When an O atom (bonded to 3 Ga; 3.38 Å from the defect) at an O vacancy (charge +2; the missing O was bonded to 2 Ga and 1 Zn; nearest metals Zn at 2.1 Å, Ga at 2.4 Å, Ga at 2.6 Å, Ga at 2.9 Å and Ga at 3.2 Å) in amorphous Ga-Zn oxide (Ga:Zn = 5:1) is calculated with HSE06 on r2SCAN geometries (remark: such values missed their lab check; a learned potential made the glass), the quadrupole coupling C_Q of ¹⁷O is 5.36 MHz.

We ran HSE06 on r2SCAN geometries on an O atom (bonded to 2 Ga and 1 Zn; 3.38 Å from the defect) at interstitial H (charge -1; as H on metal; nearest metals Ga at 1.5 Å, Ga at 3.3 Å, Zn at 3.3 Å, Ga at 3.3 Å and Ga at 3.4 Å) in amorphous GaZnO_x (Ga/Zn = 2/1) (remark: such values missed their lab check; a learned potential made the glass; usually not the lowest form at this charge; includes a lasting rearrangement of the glass) and found that its quadrupole coupling C_Q of ¹⁷O is 5.80 MHz.

We ran r2SCAN on an O atom (bonded to 4 In; 3.72 Å from the defect) at an O vacancy (charge +2; the missing O was bonded to 3 In and 1 Zn; nearest metals Zn at 2.0 Å, In at 2.4 Å, In at 2.5 Å, In at 2.6 Å and In at 3.3 Å) in amorphous InZnO_x (In/Zn = 2/1) (remark: such values missed their lab check; a learned potential made the glass) and found that its quadrupole coupling C_Q of ¹⁷O is -3.28 MHz and its field-gradient asymmetry η is 0.74.

We ran r2SCAN on an O atom (bonded to 3 In; 2.92 Å from the defect) at interstitial H (charge +1; as a hydroxyl; nearest metals Ga at 2.5 Å, In at 2.7 Å, In at 2.8 Å, Ga at 3.1 Å and In at 3.1 Å) in amorphous In-Ga oxide (In:Ga = 2:1) (remark: such values missed their lab check; a learned potential made the glass; includes a lasting rearrangement of the glass) and found that its quadrupole coupling C_Q of ¹⁷O is 5.34 MHz and its field-gradient asymmetry η is 0.34.

We ran r2SCAN on an O atom (of a hydroxyl; neighbours Ga at 1.88 Å (which has 5 O), Ga at 1.88 Å (5 O); H at 0.977 Å; 0.98 Å from the defect) at interstitial H (charge -1; as a hydroxyl; nearest metals Ga at 2.4 Å, Ga at 2.4 Å, Ga at 2.5 Å, In at 2.6 Å and Ga at 3.1 Å) in amorphous In-Ga oxide (In:Ga = 1:2) (remark: such values missed their lab check; a learned potential made the glass; metals trap two of the electrons, and in HSE06 such forms are almost never as stable as charge +1; includes a lasting rearrangement of the glass) and found that its quadrupole coupling C_Q of ¹⁷O is 6.86 MHz and its field-gradient asymmetry η is 0.78.

We ran HSE06 on r2SCAN geometries on an O atom (bonded to 1 Ga and 2 Zn; 2.80 Å from the defect) at an O vacancy holding two H (charge +2; as one H on metal and a hydroxyl; the missing O was bonded to 2 Ga and 1 Zn; nearest metals Ga at 1.8 Å, Zn at 2.2 Å, Ga at 2.9 Å, Zn at 3.1 Å and Ga at 3.2 Å) in amorphous GaZnO_x (Ga/Zn = 1/1) (remark: such values missed their lab check; a learned potential made the glass) and found that its quadrupole coupling C_Q of ¹⁷O is 4.88 MHz.

When an O atom (bonded to 1 In, 1 Ga and 1 Zn; 3.98 Å from the defect) at an O vacancy holding two H (charge 0; as two H on metals; the missing O was bonded to 2 In, 1 Ga and 1 Zn; nearest metals Zn at 1.7 Å, Ga at 2.0 Å, In at 2.8 Å, In at 2.8 Å and In at 3.2 Å) in amorphous oxide with a metal composition of In:Ga:Zn = 3:2:1 is calculated with r2SCAN (remark: such values missed their lab check; a learned potential made the glass; includes a lasting rearrangement of the glass), the quadrupole coupling C_Q of ¹⁷O is 5.51 MHz and the field-gradient asymmetry η is 0.50.

When an O atom (bonded to 1 In and 2 Ga; 3.31 Å from the defect) at an O vacancy (charge 0; the missing O was bonded to 3 Ga; nearest metals Ga at 1.5 Å, Ga at 1.7 Å, Ga at 1.9 Å, Ga at 3.6 Å and Ga at 3.6 Å) in amorphous In-Ga oxide (In:Ga = 1:5) is calculated with r2SCAN (remark: such values missed their lab check; a learned potential made the glass), the quadrupole coupling C_Q of ¹⁷O is 5.88 MHz and the field-gradient asymmetry η is 0.05.

When an O atom (bonded to 3 In and 1 Zn; 3.44 Å from the defect) at an O vacancy holding two H (charge 0; as two H on metals; the missing O was bonded to 3 In; nearest metals In at 2.0 Å, In at 2.3 Å, In at 2.5 Å, Zn at 2.9 Å and In at 3.4 Å) in amorphous InZnO_x (In/Zn = 5/1) is calculated with LAK on r2SCAN geometries (remark: such values missed their lab check; a learned potential made the glass), the quadrupole coupling C_Q of ¹⁷O is 2.41 MHz.

We ran LAK on r2SCAN geometries on an O atom (bonded to 2 In and 1 Ga; 3.56 Å from the defect) at interstitial H (charge -1; as H on metal; nearest metals Zn at 1.7 Å, Ga at 2.0 Å, In at 2.2 Å, In at 2.3 Å and Zn at 2.9 Å) in amorphous In-Ga-Zn oxide (In:Ga:Zn = 2:3:1) (remark: such values missed their lab check; a learned potential made the glass; usually not the lowest form at this charge) and found that its quadrupole coupling C_Q of ¹⁷O is 3.41 MHz.